Task: estimate the HSE06 result for trigonal Sn4Pb (space group P-3m1) (remark: doubtful: it includes the strain energy of another functional's geometry).
Answer: formation enthalpy 0.15 eV/atom

Task: estimate the r2SCAN+D3(BJ) result for monoclinic P4S9 (tetraphosphorus nonasulfide) (space group P21/c) (+2% uniaxial strain along [100]).
Answer: computed smallest valence-to-conduction band gap at the same k-point 2.881 eV

Q: What does PET-MAD-S 1.6 (machine-learned potential) give for FrAgCu2S2 (space group C2/m) (C2/m order with 33% unlike pairs) (remark: doubtful: it relaxed to a cell whose proportions differ from the given one's by over 8%)?
A: The formation enthalpy is -0.56 eV/atom.

Q: What does PET-MAD-S 1.6 (machine-learned potential) give for rhombohedral TaPd2Au (space group R-3m)?
A: The formation enthalpy is -0.17 eV/atom.

Q: What does EAM (force field) give for WNi7 (space group I4/mmm)?
A: The elastic stiffness coefficient c44 is 131.9 GPa, the VRH Poisson's ratio is 0.353, the isotropic aggregate V_P is 5.075 km s⁻¹, the transverse elastic wave velocity in the polycrystal is 2.417 km s⁻¹ and the Θ_D (elastic) is 360.7 K.

Task: estimate the PBEsol result for trigonal PtCo4Ni3 (space group P3m1).
Answer: electronic density of states near the Fermi level (within about 0.2 eV) 1.208 states/eV per atom, spin polarization around the Fermi energy -70.30 %, Hill-averaged shear modulus G_H 107.2 GPa, polycrystalline Young's modulus (Hill) 279.7 GPa, elastic stiffness coefficient c11 416.4 GPa and elastic stiffness coefficient c12 179.8 GPa

Q: What does HSE06 give for rhombohedral Ca2Rh3Pt (space group R-3m) (at 2.5 GPa)?
A: The electronic density of states near the Fermi level (within about 0.2 eV) is 0.372 states/eV per atom.

Task: estimate the PBEsol result for CeAu2Ga2 (space group I4/mmm) (remark: doubtful).
Answer: total magnetic moment per atom 0.15 μ_B/atom

Task: estimate the DD-r2SCANH result for tetragonal CaAgTeF (space group P4/nmm) (-0.5% uniaxial strain along [001]).
Answer: computed bandgap energy 2.57 eV

Q: What does rev-vdW-DF2 give for monoclinic HfZr2S2Te4 (space group Cm) (+2.4% biaxial strain in the (001) plane, other dimensions held)?
A: The computed bandgap energy is 0.00 eV.

Q: What does r2SCAN give for GeCu3O4 (space group Pc) (on the lattice of SnCu3O4)?
A: The total magnetic moment per atom is 0.13 μ_B/atom.

Q: What does HSE06 give for UIrSi (space group Pnma) (+1.5% biaxial strain in the (001) plane)?
A: The total magnetic moment per atom is 0.67 μ_B/atom.

Q: What does PET-OMat-S (machine-learned potential) give for tetragonal Ta8Cr (space group I4/mmm)?
A: The K_0 is 192 GPa.

Q: What does PBEsol give for monoclinic MgCu2SiSSe3 (space group Cm) (-1.6% biaxial strain in the (001) plane)?
A: The electron band mass is 0.15 m_0.

Q: What does PET-OMAD-S (machine-learned potential) give for orthorhombic Y2ScInN4 (space group Cmmm)?
A: The cell volume per atom is 13.2 Å^3/atom.

Q: What does HISS give for tetragonal Pt3Ni4Cu (space group I4/mmm)?
A: The total magnetic moment per atom is 0.51 μ_B/atom.

Q: What does HSE06 give for tetragonal Ti2TaNbNi2Si10 (space group I4/mmm)?
A: The electronic density of states near the Fermi level (within about 0.4 eV) is 0.281 states/eV per atom.

Task: estimate the evGW0@PBEsol result for SnBrI (space group Pnma) (+1% biaxial strain in the (001) plane).
Answer: computed smallest valence-to-conduction band gap at the same k-point 3.428 eV

Task: estimate the GFN1-xTB (tight binding) result for orthorhombic AlB3N4 (space group Imm2) (remark: doubtful: it relaxed to a cell whose proportions differ from the given one's by over 8%).
Answer: electron band mass 1.22 m_0

Q: What does PET-OMat-S (machine-learned potential) give for tetragonal MoPt4Ni3 (space group I4/mmm) (at 6 GPa)?
A: The cell volume per atom is 13.5 Å^3/atom.

Q: What does rVV10 give for MoW3Se7Te (space group P3m1)?
A: The directionally averaged hole effective mass (harmonic mean) is 1.284 m_0.

Task: estimate the r2SCAN+rVV10 result for TaNb2WS8 (space group P-6m2).
Answer: cell volume per atom 19.3 Å^3/atom

Task: estimate the r2SCAN result for Ba3LaAg4 (space group R-3m).
Answer: electronic density of states near the Fermi level (within about 0.2 eV) 0.918 states/eV per atom

Q: What does optB88-vdW+U give for orthorhombic Sr2Cu2O5 (space group Pbam)?
A: The electronic density of states near the Fermi level (within about 0.4 eV) is 0.479 states/eV per atom.

Q: What does HSE06 give for CaInAlF6 (space group P312)?
A: The computed bandgap energy is 5.08 eV.

Task: estimate the rev-vdW-DF2 result for CdGeI4 (space group C2/m) (remark: without LO-TO splitting).
Answer: highest-frequency Γ mode without LO–TO splitting 158 1/cm

Q: What does vdW-DF2 give for hexagonal NiCo6Ge (space group P-6m2) (-1.5% biaxial strain in the (0001) plane)?
A: The total magnetic moment per atom is 1.16 μ_B/atom.

Q: What does HSE06+D3(BJ) give for monoclinic C16H6F4N2O2 (space group P21/c) (at 2 GPa)?
A: The electron band mass is 3.99 m_0.

Q: What does SCAN give for tetragonal Mg3Y4Ag (space group P4/mmm) (remark: doubtful: it includes the strain energy of another functional's geometry)?
A: The formation enthalpy is -0.20 eV/atom.

Task: estimate the LDA (VWN) result for YBiO2Te (space group P21/m).
Answer: directionally averaged hole effective mass (harmonic mean) 0.378 m_0

Task: estimate the PBEsol result for orthorhombic Nb2RuIrO8 (space group Imm2) (+1.5% biaxial strain in the (001) plane).
Answer: total magnetic moment per atom 0.08 μ_B/atom

Q: What does LDA give for Fe5Sn (space group P-3m1) (-4.5% biaxial strain in the (0001) plane)?
A: The electronic density of states near the Fermi level (within about 0.2 eV) is 0.939 states/eV per atom, the spin polarization around the Fermi energy is -7.29 % and the max. atomic spin moment m_s is 2.282 μ_B.